Computed values

| Compound | Symmetry | System | Functional | Remark | Initial-state O 1s ΔBE referenced to the defect-free host (1 atom, distance to defect center 1.8 Å, algebraic minimum over 2 nonequivalent sites at that distance) [eV] | Oxygen 1s initial-state chemical shift in binding energy, referenced to the perfect lattice and averaged over the 2 atoms in the higher-valued of 2 distinct sets lying 1.8 Å from the centre of the defect [eV] | O 1s binding-energy shift from the defect-free crystal in the initial-state approximation (average of 2 atoms 2.0 Å from the defect center) [eV] | Initial-state O 1s BE shift vs. pristine bulk (one atom, 2.1 Å from defect center) [eV] | Initial-state O 1s BE shift vs. pristine bulk (one atom, 3.3 Å from defect center) [eV] | Initial-state O 1s BE shift vs. pristine bulk (one atom, 3.4 Å from defect center) [eV] |
|---|---|---|---|---|---|---|---|---|---|---|
| rutile titanium dioxide | P42/mnm, No. 136 | vanadium-for-Ti substitution, charge state +1 | r2SCAN | such values missed their lab check | 0.50 | 0.58 | 0.07 | 0.02 | -0.05 | -0.03 |